porous organosilicate glass (SiCOH) with two methyl groups to three Si (modelled as Si27C18O45H54), one H2O molecule, at one cell's lowest site, centred 2.69 Å from the nearest atom of the undisturbed glass, closest contact H to O 1.99 Å / r2SCAN on r2SCAN+rVV10 geometries (remark: not checked against measurements; the glass is a bond-switching model) / dissolution energy (referenced to the free gas, negative if favorable): -0.31 eV
interstitial Ge impurity in hydrogenated silicon nitride dielectric (amorphous SiN:H, [H] = 20 at.%), charge +4, Fermi level at mid-gap, mean over cells' lowest sites / r²SCAN (remark: not checked against measurements; the glass is a bond-switching model; the guest binds to a flaw of the glass in some cells) / formation energy in the Ge-rich limit (bulk Ge reference): 8.91 eV / insertion energy relative to an isolated Ge atom: 5.04 eV
Na atom inserted into amorphous SiO2, charge +1, Fermi level at mid-gap, mean over cells' lowest sites / r2SCAN+rVV10 on r2SCAN geometries (remark: not checked against measurements; a learned potential made the glass) / formation energy in the Na-rich limit (bulk Na reference): -1.94 eV / insertion energy relative to an isolated Na atom: -3.08 eV
interstitial indium impurity in amorphous hydrogenated silicon-rich nitride (SiN:H, 13% H), charge +1, Fermi level at mid-gap, mean over cells' lowest sites / HSE06 on r2SCAN geometries (remark: not checked against measurements; the glass is a bond-switching model) / insertion energy relative to an isolated In atom: -1.02 eV
an extra Mo atom in borosilicate glass with four B to 15 Si, charge +1, Fermi level at mid-gap, mean over cells' lowest sites / DD-PBE0 on r2SCAN geometries (remark: not checked against measurements; the glass is a bond-switching model) / insertion energy relative to an isolated Mo atom: -1.83 eV
P atom inserted into amorphous W2N, relaxed from the largest voids, mean over sites / r²SCAN (remark: not checked against measurements; a learned potential made the glass; the glass settled further at some sites) / formation energy in the P-rich limit (bulk P reference): -0.80 eV
trinickel silicide in Pm-3m, V_Ni–N complex, N next to 5 Ni, including the vacancy's formation, N taken from NH3 with release of H2, removed Ni referred to the pure element / PBEsol on rescaled r2SCAN geometries (remark: not checked against measurements) / solution energy without ZPE correction: 3.74 eV / energy of dissolution (r2SCAN ZPVE included): 3.36 eV
Al3Sc in Pm-3m, Pd on Sc's site / optB86b-vdW on r2SCAN geometries (remark: not checked against measurements) / defect formation energy of dissolved Pd, chemical potentials fixed by bulk Pd and bulk Sc: 1.24 eV
Ru atom inserted into amorphous Ti38B25N37, relaxed from the largest voids, mean over sites / r²SCAN (remark: not checked against measurements; a learned potential made the glass) / formation energy in the Ru-rich limit (bulk Ru reference): 0.57 eV
NiAl in Pm-3m, Ag on Al's site, rich limits set by the pure elements or spontaneous vacancies, ignoring other compounds / optB86b-vdW on r2SCAN geometries (remark: not checked against measurements) / Ag impurity formation energy in the Ni-rich limit, referenced to bulk Ag: 0.38 eV / Ag impurity formation energy in the Al-rich limit, referenced to bulk Ag: 1.45 eV
TiAlN2 in I41/amd, O trapped at a vacancy of Al, O next to 2 Al and 3 Ti and 1 N, host N displaced off the lattice sites, including the vacancy's formation, O taken from O2 gas, removed Al referred to the pure element / RPBE on rescaled r2SCAN geometries (remark: not checked against measurements; a site further from the vacancy may bind it more) / solution energy without ZPE correction: 1.79 eV / energy of dissolution (r2SCAN ZPVE included): 1.84 eV
Ru atom inserted into amorphous Al3O3N, charge 0, mean over cells' lowest sites / PBEsol on r2SCAN geometries (remark: not checked against measurements; a learned potential made the glass) / formation energy in the Ru-rich limit (bulk Ru reference): 4.22 eV / insertion energy relative to an isolated Ru atom: -3.55 eV
cobalt disilicide in Fm-3m, Au_Co / PBEsol on r2SCAN geometries (remark: not checked against measurements) / defect formation energy of dissolved Au, chemical potentials fixed by bulk Au and bulk Co: 1.96 eV
a-Si4O5N2, one CH4 molecule, at one cell's lowest site, centred 2.63 Å from the nearest atom of the undisturbed glass, closest contact H to O 2.17 Å / r2SCAN+rVV10 (remark: not checked against measurements; a learned potential made the glass) / dissolution energy (referenced to the free gas, negative if favorable): 0.09 eV / zero-point energy (ZPE) contribution to the energy of solution: 0.09 eV
amorphous Si36F8O68 representing fluorosilicate glass (SiOF) with 7 at.% F, one Ar atom, at one cell's lowest site, centred 3.13 Å from the nearest atom of the undisturbed glass, closest contact Ar to O 3.19 Å / PBE0-D3(BJ) on r2SCAN+rVV10 geometries (remark: not checked against measurements; the glass is a bond-switching model) / dissolution energy (referenced to the free gas, negative if favorable): -0.21 eV
zirconium nitride in Fm-3m, Cu_N / RPBE on r2SCAN geometries (remark: not checked against measurements) / heat of solution of copper (references: bulk Cu, N2): 5.07 eV